Computed values

HBr/TiO2-terminated tetragonal SrTiO3(001) (clean) (associative (non-dissociative) adsorption at 0.83 nm⁻²) was studied in r²SCAN+rVV10 (remark: the real surface's reconstruction is left out; at best metastable, as a reacted form is lower in r2SCAN+rVV10), where its deformation energy of the surface equals 0.03 eV, its deformation energy of the adsorbate equals 0.00 eV, its interaction energy of the deformed adsorbate and surface equals -0.41 eV, its nonlocal dispersion term of the adsorption energy equals -0.14 eV, its zero-point energy change on adsorption equals 0.03 eV and its highest harmonic wavenumber of the adsorbate equals 2595 cm-1. An O atom (in C5HF6O2; bonded to C, and to Zn of the surface; one of 2 alike) of reacted hexafluoroacetylacetone (enol) (split into C5HF6O2 (on Zn) and H (on O)) on bare w-ZnO(10-10) (coverage 0.75 × 10¹⁴ cm⁻²) was studied in PBEsol ΔSCF on r²SCAN+rVV10 geometries (remark: not checked against measurements; other products may be lower), where its core-level O 1s binding-energy shift (relative to O bonded to C in gaseous Hhfac) equals -1.68 eV. Within HSE06 on r²SCAN geometries, an O atom (bonded to 2 In and 2 Zn; 2.94 Å from the defect) at interstitial H (charge -1; as H on metal; nearest metals Zn at 1.6 Å, In at 2.6 Å, Zn at 2.7 Å, Ga at 3.1 Å and Zn at 3.1 Å) in amorphous In-Ga-Zn-O (In:Ga:Zn = 5:1:6) (remark: such values missed their lab check; a learned potential made the glass; usually not the lowest form at this charge; includes a lasting rearrangement of the glass) is found to have a quadrupole coupling C_Q of ¹⁷O of 2.97 MHz. Within harmonic transition-state theory on optB88-vdW//rev-vdW-DF2, the reaction HfH(NH2)CpCl* → HfH(NH2)Cl* + (Cp)* on Hf/N-terminated HfN(100) (remark: the same calculation in rev-vdW-DF2 missed its lab check on barriers) is found to have a log10 of the forward rate constant in s⁻¹ (200 °C) of -5.6, a log10 of the forward rate constant in s⁻¹ (300 °C) of -2.3, a log10 of the forward rate constant in s⁻¹ (400 °C) of 0.0 and a log10 of the backward rate constant in s⁻¹ (300 °C, per site at unit coverages) of 2.4.